- reaction Al(CH3CH(CH2)CH3)2(CH2CHCH2)* → Al(CH3CH(CH2)CH3)(CH2CHCH2)* + CH3CH(CH2)CH3* on Al/Rh-terminated RhAl(110): optB88-vdW//rev-vdW-DF2 (remark: this method puts whole depositions too far uphill; a bond is so stretched that an adsorbate may be little more than its pieces) reaction energy for separately adsorbed reactants and products -0.06 eV
- OH-terminated α-Al2O3(0001) with terminal and bridging OH densities of 5.1 and 5.1 nm⁻², respectively, surface Al atom (bonded to 6 O; 3.3 Å below the surface's top heavy atom; one of 14 alike): r2SCAN+rVV10 min. Al-O bond distance 1.78 Å, d_max(Al–O) 1.98 Å
- gas-phase reaction In(NiPr2)3 → InH(NiPr2)2 + iPrN=CMe2: transition-state theory on r2SCAN-D4//PBE0-D3(BJ) (remark: not checked against measurements) log10(k∞/s⁻¹) at 200 °C -0.3, log10(k∞/s⁻¹) at 300 °C 2.0, log10(k∞/s⁻¹) at 400 °C 3.7
- interstitial O in a stack of monoclinic HfO2(010) between Mo(110) electrodes with 5.6 more O per nm², 1.5 Å from the electrode's outer plane at interface 2, 9.4×10¹³ per cm²: HSE (remark: one site in one model) change in the electrode's Bader electron count caused by the defect -0.95, net atomic charge of O from Bader analysis -1.23 e
- α-quartz SiO2 in P3_221, nitrogen interstitial, net spin 0 μB at charge +1 and 1 μB at charge 0: r²SCAN (remark: such values missed their lab check) Franck–Condon energy EFC in final charge state +1, from the ground-state geometry of initial charge state 0 1.29 eV, dimensionless Huang–Rhys coupling constant S for the defect relaxing in charge state +1 from its charge 0 geometry 22, energy of the effective phonon mode at charge +1, 1D configuration coordinate for the +1/0 transition 51 meV, Franck–Condon energy EFC in final charge state 0, from the ground-state geometry of initial charge state +1 1.47 eV, dimensionless Huang–Rhys coupling constant S for the defect relaxing in charge state 0 from its charge +1 geometry 24, energy of the effective phonon mode at charge 0, 1D configuration coordinate for the +1/0 transition 54 meV
- SiGe (F-43m) with C on 6.25% of the Ge sites (1.5×10²¹ cm⁻³), ordered alloy, periodic array of neutral dopants, at the undoped r2SCAN lattice, no spin-orbit coupling: r²SCAN (remark: not checked against measurements) shift of the valence band maximum on doping, referenced to the host atomic cores -0.037 eV, band-unfolding weight of the VBM state 91 %, atom-projected weight of C at the valence band edge EV 2.4 %, energy shift of the bottom of the conduction band on doping, with the cores of the host atoms lined up -0.047 eV, Bloch spectral weight of the CB edge 93 %, atom-projected weight of C at the conduction band edge EC 1.9 %
- monoclinic HfO2 in P2_1/c, ruthenium substitutional on hafnium: HSE 300 K emission peak width (FWHM) for capture of a CBM electron by the 0 charge state 0.64 eV
- rutile TiO2 with 2 Sn for Ti in 8 formula units, one quasi-random cell, stress-free, space group P1: r2SCAN+rVV10 (remark: not checked against measurements) proportion of the valence band edge derived from oxygen states 0.99, titanium character of the conduction-band-edge states 0.86, oxygen character of the conduction-band-edge states 0.08, tin character of the conduction-band-edge states 0.05
- Mn-doped monoclinic Hf0.5Zr0.5O2 (P21/c) with Mn on 3.12% of cation sites and charge-compensating vacancies on 1.56% of O sites, stress-free, one quasi-random Zr16Hf15MnO63 cell: r2SCAN+rVV10 mean static dielectric constant at fixed strain 18.3, smallest principal static relative permittivity, strain-clamped 15.2, middle principal static relative permittivity at fixed strain 19.2, highest principal static k value at fixed strain 20.5
- free pair of neutral zinc and indium atoms, lowest electronic state found, spin-unrestricted: scalar-relativistic r2SCAN spin-squared expectation value ⟨S²⟩ at 0.7 Å 0.76, spin-squared expectation value ⟨S²⟩ at 0.8 Å 0.76, spin-squared expectation value ⟨S²⟩ at 0.9 Å 0.76, spin-squared expectation value ⟨S²⟩ at 1 Å 3.75, spin-squared expectation value ⟨S²⟩ at 1.1 Å 3.76, spin-squared expectation value ⟨S²⟩ at 1.2 Å 3.76
- the reaction N2H4* → NH2NH* + H* on Ru(0001) precovered with 0.6 cymene per nm², 1.59 nm² cell, cymene: p-cymene: harmonic transition-state theory on rev-vdW-DF2 (remark: this method missed its lab check on clean surfaces' barriers) log10 of the forward rate constant in s⁻¹ at 200 °C 6.5, log10 of the forward rate constant in s⁻¹ at 300 °C 7.7, log10 of the forward rate constant in s⁻¹ at 400 °C 8.6, log10 of the reverse rate constant in s⁻¹ at 300 °C, per site at unit coverages 0.2
- tungstenite (WS2) in P6_3/mmc, bromine substitutional on sulfur: r2SCAN+rVV10 with HSE06 band edges (remark: this method missed its lab check) maximum stable charge state 1 e, lowest value of q among the stable charge states 0.00 e
- H3PO4 attack on a ZrF3-OZr(OH)3 cluster representing ZrO2 with Zr–O bond rupture in aqueous medium, 3 further explicit waters, etchant at 1 mol/L, a path on which the metal first binds the new group: LC-ωPBE-D3(BJ)/SMD//B3LYP-D4 (remark: this method missed its lab check; the change with temperature is unreliable; the metal has fewer neighbors than in many solids, so may react far more easily than its film; the metal may hold too few waters; ωB97M-V's barriers on metals are below measured ones; forms with a further bridge, which can be much lower, were left out) log10 of the Eyring rate constant per bond (s⁻¹) at 80 °C and 1 M etchant 3.8, log10 of the Eyring rate constant per bond (s⁻¹) at 160 °C and 1 M etchant 5.6
- amorphous In-Ga-Zn-O (In:Ga:Zn = 4:1:1), Ga atom (bonded to 5 O; 3.41 Å from the defect) at an O vacancy holding one H (charge -1; as H on metal; the missing O was bonded to 2 In and 2 Ga; nearest metals Ga at 1.8 Å, Ga at 2.2 Å, In at 2.3 Å, In at 2.3 Å and Ga at 3.4 Å): LAK on r2SCAN geometries (remark: such values missed their lab check; a learned potential made the glass; the structure isn't a minimum in HSE06; it may ionize in a larger cell; metals trap two of the electrons, and in HSE06 such forms are almost never as stable as charge +1) ⁷¹Ga QCC (C_Q) 14.5 MHz
- interstitial O at the asymmetric 52.2° grain boundary (3 -4 0)/(2 -11 10) (Σ75) in CsCl-type NiAl, site ranked 2 of 141 from the most stable by a learned potential, 0.81 solute atoms per nm²: RPBE (remark: not checked against measurements; may depend on the cell's size) ΔE_seg relative to the lowest-energy bulk site in NiAl (negative values favor segregation) -1.69 eV
- product complex of the gas-phase protolysis MoCp(CO)2(NO) + HI → MoI(CO)2(NO) + CpH, singlet: ωB97X-D3(BJ) r(H–C) for the bond made in the reaction 1.10 Å, H–C Mayer BO (bond made in the reaction) 0.93
- Al7BN8 in Cm, carbon substitutional on aluminum, an ordered alloy, on the 4b site with 4 N neighbours at a mean 1.90 Å, with the pure elements as reservoirs: rev-vdW-DF2 with HSE06 band edges (remark: not checked against measurements) defect formation energy E^f for a mid-gap Fermi level 5.30 eV, ground-state defect charge for EF − EV = Eg/2 1 e
- rock salt Al0.75Sc0.25N with Mg on 2.08% of the cation sites and O on 2.08% of the anion sites, stress-free, one quasi-random Al35Sc12MgN47O cell: LDA (remark: the same calculation in r2SCAN+rVV10 missed its lab check) energy relative to the wurtzite phase 46.0 meV per formula unit
- amorphous In-Ga-Zn-O (In:Ga:Zn = 1:3:2), Zn atom (bonded to 5 O at 1.95 to 2.16 Å), defect-free, quenched sample 1: HSE06 on r2SCAN geometries (remark: such values missed their lab check; a learned potential made the glass) nuclear quadrupole coupling constant C_Q of ⁶⁷Zn -14.3 MHz
- vapor-phase conversion of GaF3 and AlCl3 into GaClF2 and AlCl2F by exchange of ligands: ωB97X-D3(BJ) ΔS_rxn at 298 K and 1 bar 17.6 J/(mol K), zero-point vibrational energy contribution to the heat of reaction 0.4 kJ/mol
- aluminum-doped wurtzite ZnO (8.33% of the cation sites) with 4.17% compensating cation vacancies, stress-free, one quasi-random Zn42Al4O48 cell: HSE (remark: this method missed its lab check) calculated band gap (counting any defect levels) 2.42 eV
- free pair of neutral silicon and ruthenium atoms, lowest electronic state found, head-on collision, by centre-of-mass energy: scalar-relativistic PBE0 (remark: not checked against measurements) minimum interatomic separation R_min in a collision at 1 eV 1.619 Å, minimum interatomic separation R_min in a collision at 3 eV 1.558 Å, minimum interatomic separation R_min in a collision at 10 eV 1.422 Å, minimum interatomic separation R_min in a collision at 30 eV 1.231 Å, minimum interatomic separation R_min in a collision at 100 eV 0.994 Å, minimum interatomic separation R_min in a collision at 300 eV 0.762 Å
- disordered RuO2 adlayer on Ru(0001) with surface OH coverage of 3.8 per nm² (model of native RuOx on Ru), inhibitor layer of bis(dimethylamino)dimethylsilane (bound by SiMe2(NMe2)2 + H* → SiC4H12N* + C2H7N), 1.57 nm² cell, 0.6 molecules per nm²: r2SCAN+rVV10 (remark: one patch of a glass that a learned potential made) electron work function 4.71 eV
- transformation of H2O plus SiH2(OH)(SiH2F) into SiH3F plus SiH2(OH)2 under aqueous conditions, undissociated molecules at 1 mol/L in pure water, no explicit solvent: LC-ωPBE-D3(BJ)/SMD//B3LYP-D4 (remark: checked against only a few measurements) Gibbs free energy of reaction at 25 °C -113.4 kJ/mol
- Ti2P in P-62m, r2SCAN structure: r2SCAN + Boltzmann transport with a constant mean free path (remark: this method missed its lab check) apparent charge-carrier density from the modulus of the mean Hall constant at 295 K 1.68 ×10²² cm⁻³, Hall mobility at 295 K normalized to a 1 nm mean free path 1.82 cm² V⁻¹ s⁻¹
- gas-phase silylation Rh(EtCp)(chd) + SiH4 → Rh(SiH3)(chd) + EtCpH, EtCpH: 1-ethylcyclopentadiene, chd: 1,3-cyclohexadiene: r2SCAN-D4//ωB97X-D3(BJ) (remark: not checked against measurements; part of the path wasn't followed, so the barrier may be higher) ΔHTS (298 K, singlet, step 2 of 2, vs. separated reactants) 54.5 kJ/mol
- orthorhombic antipolar ZrO2 (space group No. 61, Pbca) containing strontium on 9.38% of its cation sites and charge-balancing oxygen vacancies on 4.69% of its O sites, stress-free, one quasi-random Zr29Sr3O61 cell: HSE06 on r2SCAN+rVV10 geometries (remark: not checked against measurements) HOMO energy relative to the polar Pca2_1 phase, anion-aligned -0.15 eV, CBM position referenced to the CBM of the polar Pca21 phase, using anion alignment 0.02 eV
- the gas-phase reaction AlEt2Cl + H2O → AlEt2(OH) + HCl: CCSD(T)//ωB97M-V (remark: not checked against measurements; the saddle lies below the separated products; the reactants first form a complex; the barrier from the reactants' complex may be much higher) enthalpy of activation, ΔH‡, at T = 298 K for a single step, with separated reactants as the zero of enthalpy 0.7 kJ/mol
- the reaction Ir(C2H4)2(acac)(g) + AlH3(N(CH3)3)(g) → Ir(s) + AlH2(acac)(g) + N(CH3)3(g) + 2 C2H4(g) + 1/2 H2(g), acac: acetylacetonate: optB88-vdW//rev-vdW-DF2 (remark: this method missed its lab check, putting depositions too far uphill) electronic contribution to the reaction energy -1.50 eV, free energy change of the reaction at 200 °C, 1 bar of each gas -3.49 eV, free energy change of the reaction at 300 °C, 1 bar of each gas -3.86 eV, free energy change of the reaction at 400 °C, 1 bar of each gas -4.24 eV
- O adsorbed on Al/Co-terminated CoAl(110), 1.5 O atoms/nm², most stable site: rev-vdW-DF2 O local vibrational mode (LVM) frequency, lowest of three, host frozen 284 1/cm, middle of three vibrational eigenfrequencies with only the O atom free to move 458 1/cm, O local vibrational mode (LVM) frequency, highest of three, host frozen 495 1/cm
- bare AlN(10-10) surface, surface Al atom (bonded to H and 3 N; 0.1 Å above the adsorbate-free surface's top heavy atom) beside reacted SiH4 (split into SiH3 (on N) and H (on Al)), coverage 1.08 per nm²: r2SCAN on r2SCAN+rVV10 geometries (remark: other products may be lower) ground-state q_Bader(Al) 2.36 e, q_Bader(Al) with the core hole (hole charge included) 2.54 e
- monoclinic (P21/c) Hf0.5Zr0.5O2 with Sm on 6.25% of the cation sites and compensating vacancies on 1.56% of the O sites, stress-free, one quasi-random Hf15Zr15Sm2O63 cell: GGA-PBEsol (remark: not checked against measurements) short lattice constant of the pseudocubic cell 5.157 Å, intermediate edge length of the pseudocubic cell 5.205 Å, longest pseudocubic lattice parameter 5.320 Å